crystal  symmetry  theory  calculated Eg,dir − Eg (G0W0, no excitonic effects) [eV]
MgKCl3  P4/mbm  G0W0 from r2SCAN  0.29
MoWCa6O12  R-3  G0W0 from r2SCAN  0.00
K2SnGe2O7  C2/c  G0W0 from r2SCAN  0.00
NaAg2TaTe4  P-42m  G0W0 from r2SCAN  0.20
CaO2  Pa-3  G0W0 from r2SCAN  0.11
SrNaBr3  R-3  G0W0 from r2SCAN  0.00
Li2KP  Pmmn  G0W0 from r2SCAN  0.00
NaPF6  R-3  G0W0 from r2SCAN  0.08
SnLi2Rb2O4  P-1  G0W0 from r2SCAN  0.01
ilmenite BiNaO3  R-3  G0W0 from r2SCAN  0.15
MoVKO6  Cm  G0W0 from r2SCAN  0.04
Bi2BaO6  P-31m  G0W0 from r2SCAN  0.07